Simulation summary

We ran PBEsol+U on a (110)-oriented surface of anatase titanium(IV) oxide (I41/amd) (slab thickness = 5.3 Å) and found that its ionization energy is 7.05 eV. As measured, TiO2 (anatase, I41/amd) has an ionisation energy of 7.3 eV (valence band maximum relative to vacuum). When a (311)-oriented film of gold (approximately 12 Å thick) is calculated with GGA-PBE, the length of lattice vector a is 2.938 Å, the unit-cell parameter b is 9.746 Å, the average nearest-neighbour interatomic distance is 2.864 Å and the separation of the outermost nuclei along the surface normal is 10.97 Å. We ran PBE0 on a neutral Bi-on-Tl antisite in TlBiSe2 (R-3m) (28-atom cell) (remark: doubtful) and found that its total magnetization of the cell is 0.000 μ_B. When a (11-20)-oriented surface of ordered Ta0.5Nb0.5C (R-3m) (slab thickness = 4.7 Å) is calculated with LDA, the work function Φ is 4.39 eV. We ran r²SCAN on a sheet of B4N3P (R-3m) (3 layers) (remark: doubtful) and found that its E_vac − E_CBM is 2.83 eV. We ran PET-MAD-S 1.6 (machine-learned potential) on the (111) surface of Cu (Fm-3m) (6.2 Å film) and found that its surface energy σ is 1.60 J/m². Experiment gives Cu (fcc, Fm-3m) a mean surface energy of 1.7 J/m². When CdZnSSe (R3m) is calculated with GGA-PBE, the length of lattice vector a is 4.089 Å and the lattice parameter c is 20.42 Å. When Na4H3F (P4/mmm) is calculated with GGA-PBEsol, the volume per atom is 13.4 Å³/atom. We ran GGA-PBE on Ga2TeS2 (P1) and found that its calculated band gap Eg is 1.05 eV. When the neutral point defect N_i in ordered Ta0.5Nb0.5N (Imm2) (supercell size: 32 atoms, reference: pure elements) is calculated with MACE-MPA-0 (machine-learned potential), the defect formation energy is 3.26 eV. We ran GGA-PBEsol on the (010) surface of In3PSb2 (Imm2) (20.1 Å film) and found that its E_vac − E_CBM is 4.39 eV. We ran rev-vdW-DF2 on the (11-20) surface of NaTaO3 (R3c) (8.2 Å film) (remark: doubtful: it includes the strain energy of another functional's geometry) and found that its surface energy σ is 1.43 J/m².